Simulation summary

| compound | space group | system | method | lattice constant a [Å] | lattice constant b [Å] | lattice constant c [Å] | density [g/cm³] | mean distance to the nearest neighbour [Å] | shortest distance from Mo to its first shell of neighbours [Å] |
|---|---|---|---|---|---|---|---|---|---|
| AlW2Mo3 | Pm | +2% biaxial strain in the (100) plane | r2SCAN | 2.695 | 4.537 | 7.858 | 11.80 | 2.695 | 2.695 |